DFT results

monoclinic V5Ta5Rb6O28 in No. 6 by a search for hops corrected in HSE06 (with a learned potential, which alone relaxed some or all structures) (remark: here with no correction for the supercell's size) -> copper interstitial migration energy along the most favorable pathway (HSE06) 2.53 eV
tetragonal MnCaO4 in No. 141 by r2SCAN+U -> ΔEf -1.99 eV per atom
Ca2PdAu in P4/mmm by DFT (r2SCAN) -> density 7.07 g/cm3, energy relative to competing phases 35 meV/atom, cohesive energy Ec 3.67 eV per atom, DOS at the Fermi level 0.42 per eV per atom
(011) monoclinic PtNiGeSi surface in No. 11, slab: large by DFT (r2SCAN) -> r²SCAN adsorption energy of H2O -0.63 eV, r²SCAN adsorption energy of NH3 -1.20 eV, ΔEad(H2O) − ΔEad(NH3) from DFT with r²SCAN 0.57 eV
RbF·H2O in Cm by r2SCAN+rVV10 -> elastic shear modulus 8 GPa, E 21 GPa
PmCd2F7 in P63/mmc, (0001) surface by r2SCAN+rVV10 -> surface energy γ 0.75 J/m2
tetragonal MoNb2O3 in No. 123 by DFT-PBEsol -> volume 11.9 Å³ per atom
Ga2(CN2)3 in R-3c by DFT (r2SCAN) -> volume 11.4 Å³ per atom
(1110) tetragonal Al8ZnPt4Ni6Ti surface in No. 123 by DFT (r2SCAN) (remark: on (1 1 10), C next to Ti, H to Pt and Ti) -> DFT-r2SCAN reaction barrier for CH4 dissociation from the adsorbed molecular precursor 0.74 eV, dissociative adsorption barrier of gas-phase CH4 (r2SCAN) 0.45 eV, r2SCAN transition-state energy for CH4 dissociation 0.45 eV
(001) triclinic PdBa2H4 surface in No. 1 by r2SCAN+rVV10 -> surface energy γ 0.68 J/m2
FePd6Cu in Fm-3m, interstitial H by DFT (r2SCAN) -> Eb of one added H atom -0.02 eV, partial atomic volume of a single added H atom 3.0 Å³, H-induced change in net cell magnetic moment (one atom added) -0.36 Bohr magnetons, loss of net moment upon insertion of a single hydrogen atom 0.36 Bohr magnetons
cubic PbCa3S4 in No. 217 by DFT (r2SCAN) -> volume 24.1 Å³ per atom